Calculated properties

## Li2PdP2O7 (Imma)
r2SCAN results
Pd 4d electron count per atom (filled states): 8.6
band center ε_4d − E_VBM of occupied Pd states: -2.28 eV
P 3p electron count per atom (filled states): 1.1
band center ε_3p − E_VBM of occupied P states: -7.13 eV
O 2p electron count per atom (filled states): 5.0
band center ε_2p − E_VBM of occupied O states: -4.77 eV

## hexagonal Zr-Ir-Pd-Al compound Zr3Ir2PdAl3 (P-62m, no. 189)
r2SCAN results
Al 3p electron count per atom (filled states): 2.3
Al 3p-band center vs. EF (occupied states): -3.08 eV

## rhombohedral La-Ni-Al compound La3Ni8Al (R3m, no. 160)
r2SCAN results
La 5d electron count per atom (filled states): 2.7
La 5d-band center vs. EF (occupied states): -2.96 eV
La 4f electron count per atom (filled states): 0.3
La 4f-band center vs. EF (occupied states): -1.93 eV
Ni 3d electron count per atom (filled states): 8.8
Ni 3d-band center vs. EF (occupied states): -1.92 eV

## tetragonal calcium yttrium tin nitride (Ca2YSnN) (P4/mmm, no. 123)
r2SCAN results
N 2p electron count per atom (filled states): 4.6
N 2p-band center vs. EF (occupied states): -2.71 eV

## Zr6FeIn2 (P-62m)
r2SCAN results
Zr 4d electron count per atom (filled states): 3.0
Zr 4d-band center vs. EF (occupied states): -1.44 eV
Fe 3d electron count per atom (filled states): 6.8
Fe 3d-band center vs. EF (occupied states): -2.09 eV
In 5s electron count per atom (filled states): 1.2
In 5s-band center vs. EF (occupied states): -5.83 eV

## ScHfMo4 (F-43m)
r2SCAN results
Sc 3d electron count per atom (filled states): 1.7
Sc 3d-band center vs. EF (occupied states): -1.31 eV
Hf 5d electron count per atom (filled states): 2.9
Hf 5d-band center vs. EF (occupied states): -1.47 eV
Mo 4d electron count per atom (filled states): 5.3
Mo 4d-band center vs. EF (occupied states): -2.11 eV

## tetragonal strontium zinc aluminum silicide (Sr2ZnAl4Si3) (P-4m2, no. 115)
r2SCAN results
Zn 3d electron count per atom (filled states): 9.9
Zn 3d-band center vs. EF (occupied states): -7.88 eV
Al 3p electron count per atom (filled states): 2.3
Al 3p-band center vs. EF (occupied states): -4.14 eV
Si 3p electron count per atom (filled states): 3.2
Si 3p-band center vs. EF (occupied states): -3.84 eV

## Nb6Zn7 (R-3m)
r2SCAN results
Nb 4d electron count per atom (filled states): 4.6
Nb 4d-band center vs. EF (occupied states): -1.70 eV
Zn 3d electron count per atom (filled states): 9.9
Zn 3d-band center vs. EF (occupied states): -7.29 eV